Crystal & Symmetry & Case & Method & Remark & Average electron effective mass [mₑ] & observed \\
\hline
CsMgF3 & Pm-3m & -1.5% uniaxial strain along [111] & r2SCAN meta-GGA & - & 0.44 & - \\
PbHfN2 & P4/nmm & - & r2SCAN meta-GGA & - & 0.23 & - \\
Ca$_2$Mg$_4$AsBi$_3$ & #8 & ε_[001] = -1.2%, uniaxial & GGA-PBE & - & 0.06 & - \\
In$_2$O$_3$ (indium oxide) & #61 & [100]–[001] shear strain: +0.75% & r2SCAN meta-GGA & - & 0.18 & unstrained In2O3 (Ia-3): electron mass 0.3 m_e (crystalline) \\
ordered Sn$_{0.5}$Si$_{0.5}$O$_2$ & #82 & constrained to the GeSiO$_4$ lattice & GGA-PBE & - & 0.55 & - \\
TaVO5 & Cm & +3% uniaxial strain along [100] & GGA-PBEsol & doubtful & 3.48 & - \\
MoS$_2$ (molybdenum disulfide) & - & ultrathin sheet, isotropic in-plane strain of -2.4% & DFT-LDA & - & 0.72 & - \\
Sr2TiSnO6 & I4/m & - & GGA-PBEsol & - & 0.62 & - \\
cesium rubidium bromide Cs$_5$RbBr$_6$ & #10 & - & PW91 & - & 0.33 & - \\
ordered ZrS$_{1.5}$Se$_{0.5}$ & #156 & constrained to the Sn$_2$S$_3$Se lattice & optB88-vdW & - & 0.74 & - \\
trigonal ordered ZnS0.25Se0.25Te0.5 & P3m1, no. 156 & - & mBJ & - & 0.23 & - \\
Pb4SSe2Te & C2/m & -1% uniaxial strain along [010] & GGA-PBE & - & 0.12 & - \\
TaNbO5 & Pm & +1% uniaxial strain along [100] & rev-vdW-DF2 & - & 0.63 & - \\
SnSSe & #12 & ε_[010] = +1%, uniaxial & r²SCAN+rVV10 & - & 0.34 & - \\
Na2HfMoO6 & R3 & - & LAK & doubtful & 0.68 & - \\
AlB$_3$P$_4$ & #215 & uniaxial strain ∥ [111]: +4.5%, transverse dimensions constant & PW91 & - & 0.35 & - \\
Y2O3 & P21/m & +1.5% biaxial strain in the (010) plane, other dimensions held & r2SCAN meta-GGA & - & 1.02 & - \\
In$_3$Se$_2$S & #8 & -3% (001) biaxial strain & PBE+D3(BJ) & - & 0.12 & - \\
rhombohedral Al2GaInO6 & #146 & +1.2% biaxial strain in the (0001) plane & WC & - & 0.27 & - \\
Al$_3$As$_2$Sb & #119 & uniaxial strain ∥ [001]: +1.5%, transverse dimensions constant & PBE+D3(BJ) & - & 0.12 & - \\
HfZr2TiO8 & Pmm2 & - & GGA-PBE & - & 1.30 & - \\
BaGaBO$_3$Cl$_2$ & #176 & - & GGA-PBEsol & - & 0.49 & - \\
InGaAlP3 & Imm2 & +1% biaxial strain in the (001) plane & GGA-PBE & - & 0.12 & - \\
SnSi$_5$C$_6$ & #156 & - & GFN1-xTB (tight binding) & - & 0.84 & - \\